Calculated properties

At the PBE+D3(BJ) level, the neutral sulfur vacancy (VS) (site 5 of 6) in WMo3S6Se2 (Cm, no. 8) (24-atom supercell, referenced to the pure elements) shows an E_form of 3.37 eV. At the PBE+D4 level, AlCu (0 0 1) (Pmmn, no. 59) (5.2 Å thick film) shows a N(E) within ~0.2 eV of E_F of 0.330 states/eV per atom. At the PBE+D3(BJ) level, a neutral S-on-W antisite in WTaS3Se (P3m1) (24-atom cell) shows a N(E) within ~0.4 eV of E_F of 0.513 states/eV per atom. At the DFT (LDA) level, a (001) film of NiSi (about 14 Å thick, with Co for the outermost Ni) shows an electron work function of 4.55 eV. At the DFT-PBEsol level, Hf2TiC3 (0 0 1) (Immm, no. 71) (14.3 Å thick film) shows a surface energy of 3.84 J m-2. According to DFT-PBE, an antimony substitutional on tellurium (SbTe) (3-fold site) in a sheet of GeBi2Te4 (substituted fraction x = 1/16) has a length of lattice vector a of 4.356 Å, a height difference Δz between the highest and lowest atoms of 11.14 Å, a ⟨d_NN⟩ (dopant site, 3-fold coordination) of 3.012 Å and a relative change in area per atom of -0.377 %. According to DFT-PBEsol, a 2D sheet of GeSb2STe3 (remark: doubtful) has an ionization potential of 4.43 eV. According to DFT-PBEsol, TaWMo (Fmm2, no. 42) has a heat of formation of -0.08 eV atom⁻¹.